DFT results

When monoclinic Mo1 O5 Zr1 (Pm, no. 6) (+1% (010) biaxial strain) is calculated with GGA-PBEsol, the longest O–X distance (X = first-shell neighbor) is 2.194 Å and the lattice strain perpendicular to the (010) planes is -0.191 %.
When hexagonal Nb2 S1 Se1 (P-6m2, no. 187) is calculated with GGA-PBEsol, the cell volume per atom is 16.2 Å^3/atom.
We ran LDA on orthorhombic Al1 Ga1 In1 P3 (Imm2, no. 44) and found that its formation energy is -0.39 eV/atom.
We ran GGA-PBEsol on an atomically thin sheet of S6 Sn2 Ti1 and found that its electron band mass is 0.78 m0.
We ran LDA on SnSiGe2O8 (P2/m) (+2.25% shear strain between [001] and [010]) and found that its directionally averaged hole effective mass (harmonic mean) is 1.431 m0, its E_strained − E_unstrained is 2.235 meV atom⁻¹ and its shear stress τ is 3.407 GPa.
When tetragonal Fe1 Ni3 Pt1 (I4mm, no. 107) (-1% (001) biaxial strain) is calculated with GGA-PBE, the magnetic moment per atom is 0.97 μB per atom.
We ran HSE03 on an atomically thin sheet of Hf1 S2 Se2 Sn1 and found that its computed electronic band gap is 0.48 eV.
When rhombohedral Li2 Nb1 O6 Ta1 (R-3, no. 148) (biaxially strained by +2.4% in the (0001) plane, cell otherwise fixed) is calculated with GGA-PBEsol, the computed electronic band gap is 2.69 eV.
We ran r²SCAN on orthorhombic Mo1 Si8 Ti1 Zr2 (Amm2, no. 38) (+2.4% [100]/[001] shear strain) and found that its mean density of states in a window of roughly ±0.4 eV centred on EF is 0.415 states/eV per atom, its E_strained − E_unstrained is 2.694 meV atom⁻¹ and its shear stress τ is 2.351 GPa.
We ran HSE06@PBE on magnesia (MgO) and found that its computed smallest direct gap is 6.630 eV. In experiments on it, the band gap is 7.6 eV.
When trigonal C1 N1 Zr2 (P-3m1, no. 164) is calculated with r²SCAN, the crystallographic density Dx is 6.869 g/cm³, the ⟨dNN⟩ is 2.303 Å, the a is 3.294 Å and the cell parameter along the c axis is 16.09 Å.
When tetragonal Ba1 O6 Pb1 Ti2 (P4/mmm, no. 123) is calculated with GGA-PBE (remark: doubtful: it includes the strain energy of another functional's geometry), the formation energy is -2.67 eV/atom.